r2SCAN meta-GGA gives ThMnCo₄ (P6₃/mmc) a volumetric mass density of 9.84 g/cm3, an E_coh per atom of 4.77 eV/atom and a density of states at the Fermi level of 0.72 per eV per atom. r2SCAN+rVV10 predicts that RuReCl6 (P-31m) has a volumetric mass density of 4.46 g/cm3, a decomposition energy (negative if stable) of 53 meV/atom and an E_coh per atom of 3.64 eV/atom.